Simulation summary

ilmenite KSbO₃; GGA-PBE; mean electronic relative permittivity: 3.215; long-wavelength refractive index (mean over directions): 1.793; birefringence (extraordinary less ordinary index): -0.207